First-principles data

When an O atom (bonded to 2 In and 2 Zn; 3.01 Å from the defect) at an O vacancy (charge 0; the missing O was bonded to 2 In and 2 Zn; nearest metals In at 1.4 Å, Zn at 2.1 Å, In at 2.7 Å, Zn at 3.2 Å and Zn at 3.3 Å) in amorphous oxide of In and Zn in the atomic ratio 1:3 is calculated with LAK on r2SCAN geometries (remark: such values missed their lab check; a learned potential made the glass; includes a lasting rearrangement of the glass), the quadrupole coupling C_Q of ¹⁷O is 3.55 MHz.
We ran HSE06 on r2SCAN geometries on an O atom (bonded to 2 In, 1 Ga and 1 Zn at 1.89 to 2.43 Å) in a-InGaZnO₄ model prepared by cooling at 3 K/ps (defect-free, quenched sample 2) (remark: such values missed their lab check; a learned potential made the glass) and found that its quadrupole coupling C_Q of ¹⁷O is 2.84 MHz.
We ran r²SCAN on an O atom (bonded to 4 In; 2.60 Å from the defect) at interstitial H (charge -1; as a hydroxyl; nearest metals Ga at 2.3 Å, In at 2.6 Å, In at 2.7 Å, Ga at 2.7 Å and In at 2.9 Å) in a-In–Ga–Zn–O with cation ratio In:Ga:Zn = 2:2:1 (remark: such values missed their lab check; a learned potential made the glass; the structure isn't a minimum in HSE06; metals trap two of the electrons, and in HSE06 such forms are almost never as stable as charge +1) and found that its quadrupole coupling C_Q of ¹⁷O is 1.58 MHz and its field-gradient asymmetry η is 0.32.
When an O atom (bonded to 2 In and 1 Zn; to 2 In and 2 Zn without the defect; 2.71 Å from the defect) at an O vacancy (charge 0; the missing O was bonded to 1 In and 3 Zn; nearest metals In at 1.5 Å, Zn at 1.5 Å, Zn at 2.4 Å, Zn at 2.9 Å and In at 3.5 Å) in a-In–Ga–Zn–O with cation ratio In:Ga:Zn = 5:1:6 is calculated with r²SCAN (remark: such values missed their lab check; a learned potential made the glass; it may ionize in a larger cell), the quadrupole coupling C_Q of ¹⁷O is 5.66 MHz and the field-gradient asymmetry η is 0.47.
We ran HSE06 on r2SCAN geometries on an O atom (bonded to 1 In and 2 Ga; 2.82 Å from the defect) at interstitial H (charge +1; as a hydroxyl; nearest metals Ga at 2.5 Å, Ga at 2.6 Å, Ga at 2.6 Å, In at 2.8 Å and In at 2.9 Å) in amorphous oxide of In and Ga in the atomic ratio 2:1 (remark: such values missed their lab check; a learned potential made the glass) and found that its quadrupole coupling C_Q of ¹⁷O is 4.80 MHz.
We ran HSE06 on r2SCAN geometries on an O atom (bonded to 1 In, 1 Ga and 2 Zn; 2.85 Å from the defect) at interstitial H (charge -1; as H on metal; nearest metals Zn at 1.8 Å, In at 1.9 Å, In at 2.8 Å, Zn at 3.1 Å and Ga at 3.3 Å) in a-In–Ga–Zn–O with cation ratio In:Ga:Zn = 3:1:2 (remark: such values missed their lab check; a learned potential made the glass; usually not the lowest form at this charge) and found that its quadrupole coupling C_Q of ¹⁷O is 2.84 MHz.
When an O atom (bonded to 2 In and 2 Zn; 2.94 Å from the defect) at interstitial H (charge -1; as a hydroxyl; nearest metals In at 2.3 Å, In at 2.5 Å, Zn at 2.5 Å, In at 2.6 Å and In at 2.8 Å) in a-In–Ga–Zn–O with cation ratio In:Ga:Zn = 4:2:3 is calculated with LAK on r2SCAN geometries (remark: such values missed their lab check; a learned potential made the glass; metals trap two of the electrons, and in HSE06 such forms are almost never as stable as charge +1), the quadrupole coupling C_Q of ¹⁷O is 2.96 MHz.
We ran LAK on r2SCAN geometries on an O atom (bonded to 1 In, 1 Ga and 1 Zn; 3.77 Å from the defect) at an O vacancy (charge 0; the missing O was bonded to 2 In and 1 Ga; nearest metals In at 2.2 Å, In at 2.3 Å, Ga at 2.9 Å, In at 3.0 Å and Zn at 3.4 Å) in a-In–Ga–Zn–O with cation ratio In:Ga:Zn = 2:3:1 (remark: such values missed their lab check; a learned potential made the glass; it may ionize in a larger cell) and found that its quadrupole coupling C_Q of ¹⁷O is 5.77 MHz.
We ran r²SCAN on an O atom (bonded to 1 Ga and 3 Zn; 3.91 Å from the defect) at interstitial H (charge -1; as a hydroxyl; nearest metals Ga at 2.3 Å, Zn at 2.4 Å, Zn at 2.7 Å, Zn at 2.8 Å and In at 3.0 Å) in a-In–Ga–Zn–O with cation ratio In:Ga:Zn = 1:3:6 (remark: such values missed their lab check; a learned potential made the glass; metals trap two of the electrons, and in HSE06 such forms are almost never as stable as charge +1) and found that its quadrupole coupling C_Q of ¹⁷O is 3.24 MHz and its field-gradient asymmetry η is 0.78.
When an O atom (bonded to 3 In; 2.79 Å from the defect) at interstitial H (charge -1; as H on metal; nearest metals Ga at 1.7 Å, In at 1.9 Å, In at 3.0 Å, Ga at 3.0 Å and In at 3.2 Å) in a-In–Ga–Zn–O with cation ratio In:Ga:Zn = 2:1:2 is calculated with LAK on r2SCAN geometries (remark: such values missed their lab check; a learned potential made the glass; usually not the lowest form at this charge), the quadrupole coupling C_Q of ¹⁷O is 3.32 MHz.
When an O atom (bonded to 4 In at 2.04 to 2.48 Å) in In₂O₃ in the amorphous phase (defect-free, quenched sample 2) is calculated with r2SCAN with semicore states (remark: such values missed their lab check; a learned potential made the glass), the quadrupole coupling C_Q of ¹⁷O is 3.72 MHz.
We ran HSE06 on r2SCAN geometries on an O atom (bonded to 2 In and 2 Zn; 3.44 Å from the defect) at interstitial H (charge -1; as H on metal; nearest metals In at 1.8 Å, Zn at 2.3 Å, Zn at 2.6 Å, Zn at 2.7 Å and In at 3.2 Å) in amorphous oxide of In and Zn in the atomic ratio 1:1 (remark: such values missed their lab check; a learned potential made the glass; usually not the lowest form at this charge) and found that its quadrupole coupling C_Q of ¹⁷O is 2.99 MHz.